Computed values

Crystal	Symmetry	Case	Theory	Remark	Result
hexagonal TaB2	-	-1% uniaxial strain along [11-20]	PET-MAD-S 1.6 (machine-learned potential)	without LO-TO splitting	highest zone-center phonon 856 cm-1
rhombohedral SnCu4Sb10	R3m, #160	-	PET-OMat-S (machine-learned potential)	-	elastic constant C44 13.66 GPa; Poisson's ratio (Hill average) 0.291; longitudinal speed of sound in a polycrystal 3.164 km/s; transverse speed of sound in a polycrystal 1.718 km/s; elastic Debye temperature 178.2 K